Relaxed structures from a DFT study of the etch step *Al + *NH2 + HBr(g) → *Al-Br + NH3(g) (HBr turning NH2 into NH3; once the site has reacted with 2 HBr) on bare AlN(10-10)

They can include metastable forms, forms that only their symmetry keeps from distorting, and reference structures, such as a clean host or a free molecule. Many lattices were held, and may come from another functional. Learned potentials proposed many of the starting structures, and made any amorphous part.

A slab (48 Al, 3 Br and 47 N atoms), relaxed in r2SCAN+rVV10 with the first 48 atoms held:
98
Lattice="10.556 0 0 -4.6852 8.7729 0 0 0 25" pbc="T T F"
N 8.3 0.931 6.001
N 0.482 2.393 6
N 3.22 3.856 6
N 5.958 5.318 6
N -1.861 6.78 6
N 0.877 8.242 6
Al 1.306 0.851 6.201
Al 4.044 2.313 6.201
Al 6.782 3.775 6.202
Al -1.037 5.237 6.201
Al 1.701 6.699 6.201
Al 4.439 8.161 6.201
Al 6.656 0.716 6.763
N 3.024 0.928 6.84
Al -1.162 2.178 6.763
N 5.762 2.39 6.84
Al 1.576 3.64 6.763
N -2.057 3.853 6.84
Al 4.313 5.102 6.763
N 0.681 5.315 6.84
Al -3.505 6.564 6.763
N 3.419 6.777 6.84
Al -0.767 8.026 6.763
N -4.399 8.239 6.84
N 6.92 0.221 8.64
N -0.898 1.683 8.64
N 1.84 3.146 8.64
N 4.577 4.608 8.64
N -3.241 6.07 8.64
N -0.503 7.532 8.64
Al -0.009 0.019 8.68
Al 2.728 1.482 8.68
Al 5.466 2.944 8.681
Al -2.352 4.406 8.681
Al 0.386 5.868 8.68
Al 3.124 7.33 8.68
Al 5.277 0.003 9.512
N 1.644 0.218 9.535
Al 8.015 1.465 9.512
N 4.381 1.68 9.535
Al 0.197 2.927 9.512
N 7.119 3.143 9.536
Al 2.934 4.389 9.512
N -0.699 4.605 9.535
Al 5.673 5.851 9.512
N 2.039 6.067 9.535
Al -2.146 7.314 9.512
N 4.777 7.529 9.535
Al 1.364 0.74 11.332
N 8.275 0.931 11.338
Al 4.119 2.194 11.343
N 0.474 2.409 11.316
Al 6.824 3.663 11.328
N 3.234 3.876 11.338
Al -0.987 5.143 11.319
N 5.961 5.357 11.328
Al 1.769 6.601 11.328
N -1.877 6.81 11.304
Al 4.494 8.033 11.343
N 0.842 8.26 11.328
Al 9.364 2.206 12.147
Al 1.568 3.68 12.147
Al 6.605 0.725 12.233
N 2.983 0.952 12.242
N 5.751 2.414 12.213
N -2.062 3.863 12.16
Al 4.334 5.15 12.233
N 0.676 5.324 12.16
Al -3.488 6.602 12.238
N 3.405 6.799 12.213
Al -0.808 8.033 12.238
N -4.397 8.286 12.242
Al 2.862 1.578 14.005
N -0.886 1.708 14.012
N 1.811 3.148 14.012
Al 8.128 4.323 13.959
Al 0.497 5.884 13.959
N -3.178 6.048 13.988
N -0.519 7.467 13.988
Al 5.706 8.735 14.006
N 6.878 0.151 14.07
Al 5.505 2.901 14.1
N 4.66 4.604 14.07
Al 3.138 7.273 14.101
Al 0.07 3.165 14.637
Al 7.932 1.518 14.666
Al 2.937 4.486 14.665
N 4.416 1.661 14.843
N 7.161 3.076 14.817
N -0.779 4.755 14.801
N 2.071 5.994 14.817
N 4.773 7.49 14.844
Al 5.145 0.006 14.9
Al 5.744 5.963 14.901
Al -1.713 6.505 15.138
Br 1.564 0.367 15.676
Br 7.056 5.841 17.003
Br -0.167 7.632 17.004

A slab (48 Al, 3 Br and 47 N atoms), relaxed in r2SCAN+rVV10 with the first 48 atoms held:
98
Lattice="10.556 0 0 -4.6852 8.7729 0 0 0 25" pbc="T T F"
N 8.3 0.931 6.001
N 0.482 2.393 6
N 3.22 3.856 6
N 5.958 5.318 6
N -1.861 6.78 6
N 0.877 8.242 6
Al 1.306 0.851 6.201
Al 4.044 2.313 6.201
Al 6.782 3.775 6.202
Al -1.037 5.237 6.201
Al 1.701 6.699 6.201
Al 4.439 8.161 6.201
Al 6.656 0.716 6.763
N 3.024 0.928 6.84
Al -1.162 2.178 6.763
N 5.762 2.39 6.84
Al 1.576 3.64 6.763
N -2.057 3.853 6.84
Al 4.313 5.102 6.763
N 0.681 5.315 6.84
Al -3.505 6.564 6.763
N 3.419 6.777 6.84
Al -0.767 8.026 6.763
N -4.399 8.239 6.84
N 6.92 0.221 8.64
N -0.898 1.683 8.64
N 1.84 3.146 8.64
N 4.577 4.608 8.64
N -3.241 6.07 8.64
N -0.503 7.532 8.64
Al -0.009 0.019 8.68
Al 2.728 1.482 8.68
Al 5.466 2.944 8.681
Al -2.352 4.406 8.681
Al 0.386 5.868 8.68
Al 3.124 7.33 8.68
Al 5.277 0.003 9.512
N 1.644 0.218 9.535
Al 8.015 1.465 9.512
N 4.381 1.68 9.535
Al 0.197 2.927 9.512
N 7.119 3.143 9.536
Al 2.934 4.389 9.512
N -0.699 4.605 9.535
Al 5.673 5.851 9.512
N 2.039 6.067 9.535
Al -2.146 7.314 9.512
N 4.777 7.529 9.535
Al 1.356 0.748 11.332
N 8.301 0.945 11.316
Al 4.121 2.196 11.325
N 0.46 2.405 11.324
Al 6.828 3.665 11.329
N 3.205 3.859 11.33
Al -0.982 5.137 11.329
N 5.954 5.358 11.33
Al 1.768 6.609 11.329
N -1.864 6.819 11.336
Al 4.481 8.037 11.326
N 0.85 8.269 11.319
Al 6.639 0.749 12.197
N 2.987 0.936 12.235
Al 9.361 2.212 12.213
N 5.741 2.422 12.2
Al 1.532 3.676 12.174
N 8.489 3.864 12.158
Al 4.299 5.129 12.197
N 0.677 5.342 12.167
Al -3.487 6.595 12.234
N 3.413 6.792 12.209
Al -0.764 8.035 12.281
N -4.403 8.285 12.253
Al 10.233 0 13.942
N 6.937 0.187 13.937
Al 2.912 1.678 13.921
N 1.778 3.133 14.013
Al 8.16 4.27 13.967
N 4.605 4.575 14.031
Al 0.516 5.856 13.982
N -3.2 6.009 14.001
N 9.631 1.724 14.091
Al 5.509 2.899 14.089
Al 3.116 7.293 14.095
N -0.43 7.51 14.081
Al 2.897 4.46 14.708
Al 5.671 5.943 14.691
N 4.391 1.659 14.847
N 7.13 3.104 14.837
N -0.789 4.78 14.781
N 2.085 6.001 14.841
Al 5.306 0.091 14.902
Al 7.862 1.481 14.932
N 4.795 7.476 14.857
Al 0.079 3.117 14.966
Al -1.698 6.494 15.025
Br 6.785 0.364 16.944
Br -2.377 7.509 16.945
Br 0.614 2.39 17.069

A slab (48 Al, 3 Br and 47 N atoms), relaxed in r2SCAN+rVV10 with the first 48 atoms held:
98
Lattice="10.556 0 0 -4.6852 8.7729 0 0 0 25" pbc="T T F"
N 8.3 0.931 6.001
N 0.482 2.393 6
N 3.22 3.856 6
N 5.958 5.318 6
N -1.861 6.78 6
N 0.877 8.242 6
Al 1.306 0.851 6.201
Al 4.044 2.313 6.201
Al 6.782 3.775 6.202
Al -1.037 5.237 6.201
Al 1.701 6.699 6.201
Al 4.439 8.161 6.201
Al 6.656 0.716 6.763
N 3.024 0.928 6.84
Al -1.162 2.178 6.763
N 5.762 2.39 6.84
Al 1.576 3.64 6.763
N -2.057 3.852 6.84
Al 4.313 5.102 6.763
N 0.681 5.315 6.84
Al -3.505 6.564 6.763
N 3.419 6.777 6.84
Al -0.767 8.026 6.763
N -4.399 8.239 6.84
N 6.92 0.221 8.64
N -0.898 1.683 8.64
N 1.84 3.146 8.64
N 4.577 4.608 8.64
N -3.241 6.07 8.64
N -0.503 7.532 8.64
Al -0.01 0.019 8.68
Al 2.728 1.482 8.68
Al 5.466 2.944 8.681
Al -2.352 4.406 8.681
Al 0.386 5.868 8.68
Al 3.124 7.33 8.68
Al 5.277 0.003 9.512
N 1.644 0.218 9.535
Al 8.015 1.465 9.512
N 4.381 1.68 9.535
Al 0.197 2.927 9.512
N 7.119 3.143 9.536
Al 2.934 4.389 9.512
N -0.699 4.605 9.535
Al 5.673 5.851 9.512
N 2.038 6.067 9.535
Al -2.146 7.314 9.512
N 4.776 7.529 9.535
Al 1.362 0.738 11.342
N 8.292 0.932 11.305
Al 4.113 2.181 11.34
N 0.459 2.405 11.33
Al 6.825 3.667 11.321
N 3.216 3.858 11.321
Al -0.981 5.14 11.325
N 5.967 5.366 11.334
Al 1.768 6.614 11.322
N -1.862 6.818 11.344
Al 4.497 8.036 11.34
N 0.836 8.264 11.325
Al 1.554 3.681 12.146
Al 6.63 0.745 12.185
Al 9.34 2.192 12.182
N 5.747 2.419 12.183
N 8.488 3.862 12.151
Al 4.308 5.136 12.178
N 0.681 5.343 12.164
N 3.411 6.788 12.195
N 2.984 0.938 12.257
Al -3.482 6.61 12.251
Al -0.777 8.039 12.299
N -4.401 8.288 12.268
N 6.927 0.177 13.921
Al 2.855 1.572 14.014
N 1.805 3.148 14.001
Al 8.138 4.273 13.953
N 4.62 4.573 13.998
Al 0.53 5.872 13.975
N -3.181 6.022 14.043
Al 5.678 8.765 14.033
N 9.597 1.704 14.064
Al 5.507 2.895 14.061
Al 3.127 7.296 14.075
N -0.448 7.497 14.129
Al 0.066 3.123 14.643
Al 2.92 4.48 14.652
N -0.758 4.726 14.739
Al 5.663 5.935 14.685
N 4.417 1.669 14.826
N 7.123 3.107 14.823
N 2.093 6.006 14.837
N 4.781 7.458 14.834
Al 5.313 0.102 14.893
Al 7.844 1.48 14.888
Al -1.676 6.445 15.104
Br 1.52 0.448 15.704
Br 6.837 0.384 16.94
Br -1.904 6.514 17.374

A slab (48 Al, 2 Br, 2 H and 48 N atoms), relaxed in r2SCAN+rVV10 with the first 48 atoms held:
100
Lattice="10.556 0 0 -4.6852 8.7729 0 0 0 27.5" pbc="T T F"
N 8.3 0.931 6.001
N 0.482 2.393 6
N 3.22 3.856 6
N 5.958 5.318 6
N -1.861 6.78 6
N 0.877 8.242 6
Al 1.306 0.851 6.201
Al 4.044 2.313 6.201
Al 6.782 3.775 6.202
Al -1.037 5.237 6.201
Al 1.701 6.699 6.201
Al 4.439 8.161 6.201
Al 6.656 0.716 6.763
N 3.024 0.928 6.84
Al -1.162 2.178 6.763
N 5.762 2.39 6.84
Al 1.576 3.64 6.763
N -2.057 3.853 6.84
Al 4.313 5.102 6.763
N 0.681 5.315 6.84
Al -3.505 6.564 6.763
N 3.419 6.777 6.84
Al -0.767 8.026 6.763
N -4.399 8.239 6.84
N 6.92 0.221 8.64
N -0.898 1.683 8.64
N 1.84 3.146 8.64
N 4.577 4.608 8.64
N -3.241 6.07 8.64
N -0.503 7.532 8.64
Al -0.009 0.019 8.68
Al 2.728 1.482 8.68
Al 5.466 2.944 8.681
Al -2.352 4.406 8.681
Al 0.386 5.868 8.68
Al 3.124 7.33 8.68
Al 5.277 0.003 9.512
N 1.644 0.218 9.535
Al 8.015 1.465 9.512
N 4.381 1.68 9.535
Al 0.197 2.927 9.512
N 7.119 3.143 9.536
Al 2.934 4.389 9.512
N -0.699 4.605 9.535
Al 5.673 5.851 9.512
N 2.039 6.067 9.535
Al -2.146 7.314 9.512
N 4.777 7.529 9.535
Al 1.364 0.741 11.335
N 8.292 0.942 11.328
Al 4.104 2.19 11.347
N 0.474 2.408 11.309
Al 6.818 3.662 11.322
N 3.215 3.868 11.328
Al -0.98 5.131 11.323
N 5.952 5.356 11.335
Al 1.773 6.606 11.321
N -1.873 6.803 11.324
Al 4.507 8.043 11.346
N 0.848 8.268 11.335
N 8.479 3.858 12.143
N 0.688 5.334 12.143
Al 6.634 0.749 12.193
N 2.987 0.952 12.243
Al -1.17 2.212 12.179
N 5.743 2.416 12.216
Al 1.552 3.664 12.179
Al 4.297 5.138 12.192
Al -3.497 6.61 12.233
N 3.407 6.807 12.216
Al -0.81 8.046 12.232
N -4.4 8.283 12.243
Al 8.137 4.278 13.938
Al 0.53 5.853 13.937
Al 10.486 0.034 14.046
N 6.919 0.193 14.038
Al 2.75 1.539 14.046
N -0.889 1.75 14.019
N 1.78 3.174 14.02
N 4.602 4.594 14.038
N -3.212 6.02 14.027
N -0.476 7.48 14.025
Al 5.475 2.906 14.098
Al 3.15 7.302 14.097
Al 5.184 0.102 14.684
Al 7.962 1.564 14.681
Al 2.882 4.488 14.681
N -0.792 4.779 14.703
Al 5.642 5.986 14.682
N 4.366 1.664 14.846
N 7.12 3.099 14.844
N 2.075 6.042 14.844
N 4.799 7.534 14.846
Al 0.075 3.157 14.905
N 1.522 0.446 14.981
Al -1.666 6.419 15.024
H -2.744 8.429 15.469
H 1.226 1.001 15.8
Br 0.331 2.683 17.163
Br -1.963 7.009 17.215

A slab (48 Al, 3 Br, 3 H and 48 N atoms), relaxed in r2SCAN+rVV10 with the first 48 atoms held:
102
Lattice="10.556 0 0 -4.6852 8.7729 0 0 0 27.5" pbc="T T F"
N 8.3 0.931 6.001
N 0.482 2.393 6
N 3.22 3.856 6
N 5.958 5.318 6
N -1.861 6.78 6
N 0.877 8.242 6
Al 1.306 0.851 6.201
Al 4.044 2.313 6.201
Al 6.782 3.775 6.202
Al -1.037 5.237 6.201
Al 1.701 6.699 6.201
Al 4.439 8.161 6.201
Al 6.656 0.716 6.763
N 3.024 0.928 6.84
Al -1.162 2.178 6.763
N 5.762 2.39 6.84
Al 1.576 3.64 6.763
N -2.057 3.853 6.84
Al 4.313 5.102 6.763
N 0.681 5.315 6.84
Al -3.505 6.564 6.763
N 3.419 6.777 6.84
Al -0.767 8.026 6.763
N -4.399 8.239 6.84
N 6.92 0.221 8.64
N -0.898 1.683 8.64
N 1.84 3.146 8.64
N 4.577 4.608 8.64
N -3.241 6.07 8.64
N -0.503 7.532 8.64
Al -0.009 0.019 8.68
Al 2.728 1.482 8.68
Al 5.466 2.944 8.681
Al -2.352 4.406 8.681
Al 0.386 5.868 8.68
Al 3.124 7.33 8.68
Al 5.277 0.003 9.512
N 1.644 0.218 9.535
Al 8.015 1.465 9.512
N 4.381 1.68 9.535
Al 0.197 2.927 9.512
N 7.119 3.143 9.536
Al 2.934 4.389 9.512
N -0.699 4.605 9.535
Al 5.673 5.851 9.512
N 2.039 6.067 9.535
Al -2.146 7.314 9.512
N 4.777 7.529 9.535
Al 1.36 0.743 11.334
N 8.294 0.941 11.329
Al 4.107 2.188 11.343
N 0.465 2.407 11.318
Al 6.821 3.659 11.323
N 3.214 3.865 11.324
Al -0.98 5.128 11.322
N 5.955 5.357 11.334
Al 1.773 6.61 11.319
N -1.871 6.803 11.322
Al 4.504 8.044 11.346
N 0.851 8.272 11.336
N 8.483 3.855 12.141
N 0.69 5.334 12.144
Al 6.645 0.751 12.21
N 2.986 0.951 12.24
Al 9.374 2.202 12.205
N 5.742 2.413 12.209
Al 1.551 3.663 12.168
Al 4.298 5.139 12.183
Al -3.497 6.614 12.229
N 3.405 6.805 12.214
Al -0.807 8.046 12.227
N -4.401 8.287 12.245
Al 8.131 4.269 13.93
Al 0.533 5.859 13.936
Al 10.474 0.029 14.048
N 6.923 0.2 14.041
Al 2.757 1.533 14.038
N 1.784 3.17 14.017
N 4.6 4.583 14.017
N -3.201 6.021 14.017
N -0.477 7.48 14.025
N -0.908 1.746 14.065
Al 5.482 2.901 14.084
Al 3.153 7.307 14.097
Al 5.192 0.103 14.674
Al 2.891 4.493 14.66
N -0.788 4.775 14.706
Al 5.652 5.959 14.665
Al 7.942 1.545 14.845
N 4.366 1.662 14.845
N 7.109 3.116 14.831
Al 0.077 3.161 14.846
N 2.077 6.04 14.849
N 4.813 7.503 14.828
N 1.52 0.446 14.982
Al -1.667 6.415 15.013
H -2.742 8.421 15.453
H 1.246 0.991 15.808
Br 0.464 2.823 17.211
Br -1.962 6.996 17.217
Br 8.169 0.862 17.27
H 9.43 1.766 17.348

A slab (48 Al, 3 Br, 3 H and 48 N atoms), relaxed in r2SCAN+rVV10 with the first 48 atoms held:
102
Lattice="10.556 0 0 -4.6852 8.7729 0 0 0 27.5" pbc="T T F"
N 8.3 0.931 6.001
N 0.482 2.393 6
N 3.22 3.856 6
N 5.958 5.318 6
N -1.861 6.78 6
N 0.877 8.242 6
Al 1.306 0.851 6.201
Al 4.044 2.313 6.201
Al 6.782 3.775 6.202
Al -1.037 5.237 6.201
Al 1.701 6.699 6.201
Al 4.439 8.161 6.201
Al 6.656 0.716 6.763
N 3.024 0.928 6.84
Al -1.162 2.178 6.763
N 5.762 2.39 6.84
Al 1.576 3.64 6.763
N -2.057 3.853 6.84
Al 4.313 5.102 6.763
N 0.681 5.315 6.84
Al -3.505 6.564 6.763
N 3.419 6.777 6.84
Al -0.767 8.026 6.763
N -4.399 8.239 6.84
N 6.92 0.221 8.64
N -0.898 1.683 8.64
N 1.84 3.146 8.64
N 4.577 4.608 8.64
N -3.241 6.07 8.64
N -0.503 7.532 8.64
Al -0.009 0.019 8.68
Al 2.728 1.482 8.68
Al 5.466 2.944 8.681
Al -2.352 4.406 8.681
Al 0.386 5.868 8.68
Al 3.124 7.33 8.68
Al 5.277 0.003 9.512
N 1.644 0.218 9.535
Al 8.015 1.465 9.512
N 4.381 1.68 9.535
Al 0.197 2.927 9.512
N 7.119 3.143 9.536
Al 2.934 4.389 9.512
N -0.699 4.605 9.535
Al 5.673 5.851 9.512
N 2.039 6.067 9.535
Al -2.146 7.314 9.512
N 4.777 7.529 9.535
Al 1.358 0.741 11.338
N 8.296 0.944 11.326
Al 4.1 2.184 11.341
N 0.46 2.4 11.316
Al 6.821 3.659 11.32
N 3.211 3.866 11.317
Al -0.976 5.131 11.32
N 5.949 5.356 11.333
Al 1.775 6.613 11.322
N -1.868 6.808 11.322
Al 4.501 8.054 11.339
N 0.856 8.273 11.34
N 8.488 3.855 12.128
N 0.691 5.342 12.144
Al 6.648 0.763 12.214
N 2.983 0.942 12.239
Al 9.372 2.203 12.22
N 5.735 2.419 12.2
Al 1.547 3.663 12.166
Al 4.292 5.125 12.186
Al -3.493 6.61 12.215
N 3.426 6.808 12.227
Al -0.799 8.045 12.245
N -4.418 8.279 12.273
Al 8.155 4.259 13.914
Al 0.532 5.852 13.945
Al 10.496 0.088 14.043
N 6.942 0.217 14.021
Al 2.757 1.536 14.036
N 1.783 3.165 13.976
N 4.573 4.58 14.027
N -3.191 6.024 13.981
N -0.925 1.759 14.085
Al 5.472 2.893 14.071
Al 3.101 7.308 14.058
N -0.47 7.483 14.056
Al 5.223 0.105 14.705
Al 2.86 4.458 14.712
N -0.787 4.773 14.704
Al 5.722 5.833 14.686
N 4.369 1.655 14.831
N 7.082 3.163 14.818
N 2.086 6.039 14.844
Al 0.103 3.16 14.91
N 4.845 7.457 14.879
N 1.518 0.452 14.998
Al 7.92 1.576 14.962
Al -1.673 6.403 15.02
H -2.75 8.426 15.473
H 1.276 1.031 15.819
H 4.636 7.752 15.844
Br 8.083 0.727 17.13
Br 0.861 2.98 17.113
Br -2.282 6.85 17.188

A slab (48 Al, 3 Br and 47 N atoms), relaxed in r2SCAN+rVV10 with the first 48 atoms held:
98
Lattice="10.556 0 0 -4.6852 8.7729 0 0 0 27.5" pbc="T T F"
N 8.3 0.931 6.001
N 0.482 2.393 6
N 3.22 3.856 6
N 5.958 5.318 6
N -1.861 6.78 6
N 0.877 8.242 6
Al 1.306 0.851 6.201
Al 4.044 2.313 6.201
Al 6.782 3.775 6.202
Al -1.037 5.237 6.201
Al 1.701 6.699 6.201
Al 4.439 8.161 6.201
Al 6.656 0.716 6.763
N 3.024 0.928 6.84
Al -1.162 2.178 6.763
N 5.762 2.39 6.84
Al 1.576 3.64 6.763
N -2.057 3.853 6.84
Al 4.313 5.102 6.763
N 0.681 5.315 6.84
Al -3.505 6.564 6.763
N 3.419 6.777 6.84
Al -0.767 8.026 6.763
N -4.399 8.239 6.84
N 6.92 0.221 8.64
N -0.898 1.683 8.64
N 1.84 3.146 8.64
N 4.577 4.608 8.64
N -3.241 6.07 8.64
N -0.503 7.532 8.64
Al -0.009 0.019 8.68
Al 2.728 1.482 8.68
Al 5.466 2.944 8.681
Al -2.352 4.406 8.681
Al 0.386 5.868 8.68
Al 3.124 7.33 8.68
Al 5.277 0.003 9.512
N 1.644 0.218 9.535
Al 8.015 1.465 9.512
N 4.381 1.68 9.535
Al 0.197 2.927 9.512
N 7.119 3.143 9.536
Al 2.934 4.389 9.512
N -0.699 4.605 9.535
Al 5.673 5.851 9.512
N 2.039 6.067 9.535
Al -2.146 7.314 9.512
N 4.777 7.529 9.535
Al 1.356 0.748 11.331
N 8.301 0.945 11.316
Al 4.12 2.196 11.325
N 0.459 2.404 11.323
Al 6.827 3.664 11.328
N 3.205 3.859 11.329
Al -0.982 5.137 11.328
N 5.954 5.358 11.33
Al 1.768 6.609 11.327
N -1.864 6.819 11.335
Al 4.481 8.038 11.325
N 0.85 8.269 11.318
Al 6.638 0.749 12.196
N 2.987 0.936 12.235
Al 9.361 2.212 12.213
N 5.741 2.421 12.199
Al 1.532 3.676 12.172
N 8.489 3.864 12.156
Al 4.299 5.13 12.196
N 0.677 5.341 12.165
Al -3.487 6.596 12.233
N 3.413 6.792 12.207
Al -0.764 8.036 12.28
N -4.403 8.285 12.252
Al 10.233 0 13.941
N 6.937 0.187 13.936
Al 2.912 1.678 13.92
N 1.778 3.133 14.012
Al 8.16 4.271 13.965
N 4.604 4.574 14.03
Al 0.516 5.856 13.979
N -3.201 6.01 14
N 9.631 1.725 14.091
Al 5.509 2.899 14.087
Al 3.116 7.293 14.093
N -0.429 7.51 14.078
Al 2.897 4.46 14.707
Al 5.671 5.942 14.689
N 4.391 1.659 14.845
N 7.13 3.105 14.834
N -0.789 4.781 14.779
N 2.084 6.002 14.839
Al 5.306 0.091 14.901
Al 7.862 1.481 14.931
N 4.795 7.475 14.854
Al 0.079 3.118 14.965
Al -1.697 6.496 15.023
Br 6.783 0.365 16.942
Br -2.376 7.52 16.939
Br 0.618 2.395 17.067
